DFT results

When Cr3Ta2NbC6 (space group P3m1) is calculated with PBEsol+DMFT, the max. long-lived d moment (PM state) is 1.148 Bohr magnetons and the maximum instantaneous local moment of a d shell is 2.160 Bohr magnetons.

When P at the S position (site 2 of 4) in CeKSiS4 (space group P21) (dopant: P, 12.5%) is calculated with DFT (PBEsol), the total spin moment per cell is 1 Bohr magnetons and the largest local spin magnetic moment μ_spin is 0.566 Bohr magnetons.

We ran DD-PBE0 on the neutral Y vacancy in AgYS2 (space group P-421m) (supercell size: 32 atoms) and found that its computed width of the largest electronic gap close to EF is 1.928 eV, its computed HOMO-LUMO energy gap ΔEHL is 0.000 eV and its largest local spin magnetic moment μ_spin is 0.173 Bohr magnetons.

We ran hybrid DFT (HSE06) on the neutral Ti vacancy in Ti2MnO4 (space group I41/amd) (supercell size: 28 atoms) (remark: doubtful) and found that its total spin moment per cell is 16 Bohr magnetons and its largest local spin magnetic moment μ_spin is 4.458 Bohr magnetons.